## YMgRh2Ge2 (space group P-3m1)
DFT (PBEsol) results
average volume per atom: 17.1 Å^3/atom

## PbSbTe3 (space group P2_1/m)
hybrid DFT (HSE06) results
remark: doubtful: it includes the strain energy of another functional's geometry
formation energy: -0.15 eV/atom

## Cu2Ni3Y (space group P6/mmm)
DFT (r2SCAN) results
unit-cell edge length a: 4.908 Å
c: 3.925 Å
mass density: 7.952 g cm⁻³
average nearest-neighbour interatomic distance: 2.489 Å

## Si3Ge7 (space group R3m), +2% biaxial strain in the (0001) plane, other dimensions held
PET-OMat-S (machine-learned potential) results
remark: without LO-TO splitting
maximum zone-center phonon frequency (no LO-TO splitting): 429 cm-1